With GGA-PBEsol, we obtain for Pt/Co3/Pd1/Ag1 at −0.5% strain a magnet + cap strain energy of 2.40 J m-2.
With GGA-PBEsol, we obtain for the Ir/Co3/Cu1/Ag1 stack under −1.5% strain a magnet + cap strain energy of 1.97 J m-2.
With GGA-PBEsol, we obtain for Cu/Co1/Ni3/Co1/Rh1/Zn1 at +2% strain a magnet + cap strain energy of 1.18 J m-2.
Calculations on the Pt/Co2/Rh1/Au1 stack under −2.5% strain with GGA-PBEsol yield a magnet + cap strain energy of 1.50 J m-2.
With GGA-PBEsol, we obtain for Ru/Co3/Ru2/Pt2/Pd1 a magnet + cap strain energy of 1.86 J m-2.
With GGA-PBEsol, we obtain for Cu(substrate)/Ni3/Co1/Rh1/Zn1 strained by +2% a magnet + cap strain energy of 0.993 J m-2.
Calculations on Os/Co4/Ag1 at −2.5% strain with GGA-PBEsol yield a magnet + cap strain energy of 2.24 J m-2.
With GGA-PBEsol, we obtain for Pt/Co2/Cu2 a magnet + cap strain energy of 2.28 J m-2.
With GGA-PBEsol, we obtain for the Pt/Co3/Pd2/Zn1 stack under −2% strain a magnet + cap strain energy of 1.95 J m-2.
With GGA-PBEsol, we obtain for the Pt/Co3/Rh1/Zn1 stack under −2% strain a magnet + cap strain energy of 1.97 J m-2.
With GGA-PBEsol, we obtain for Cu/Co3/Ru2 a magnet + cap strain energy of 1.95 J m-2.
Calculations on the −2.5%-strained Ir/Co1/Ni3/Co1/Rh1/Zn1/Ag1 multilayer with GGA-PBEsol yield a magnet + cap strain energy of 2.47 J m-2.